First-principles data

When Na_1 on bare monoclinic ZrO$_2$($\bar{1}$11) is calculated with r²SCAN+rVV10, the distance to the nearest O atom (at the easiest hop's saddle) is 2.43 Å, the height above the clean surface's outermost atom (at the easiest hop's saddle) is 1.61 Å, the Bader charge (at the easiest hop's saddle) is 0.65 e and the magnitude of its Hirshfeld spin moment (at the easiest hop's saddle) is 0.37 μB. When a single Mg adatom on Si(100)-(2×1), with one OH and one H on each dimer, and every OH on the same side of the row is calculated with r²SCAN+rVV10 (remark: the adatom is only metastable, as it can react with the surface; may depend on the cell and k-mesh), the distance to the nearest O atom (at its lowest site) is 2.04 Å, the height above the clean surface's outermost atom (at its lowest site) is -0.75 Å and the magnitude of its Hirshfeld spin moment (at its lowest site) is 0.51 μB. When one Ni atom adsorbed on O-covered TiN(111) (1 ML O at the positions of the next N plane) is calculated with r²SCAN+rVV10 (remark: an idealized termination), the distance to the nearest O atom (at its lowest site) is 1.92 Å, the height above the clean surface's outermost atom (at its lowest site) is 0.77 Å, the Bader charge (at its lowest site) is 0.62 e and the magnitude of its Hirshfeld spin moment (at its lowest site) is 0.00 μB. We ran r²SCAN+rVV10 on an adsorbed Ge monomer on clean α-Al$_2$O$_3$(0001) and found that its distance to the nearest O atom (at its lowest site) is 1.93 Å, its height above the clean surface's outermost atom (at its lowest site) is 1.69 Å, its Bader charge (at its lowest site) is 0.11 e and its magnitude of its Hirshfeld spin moment (at its lowest site) is 0.00 μB.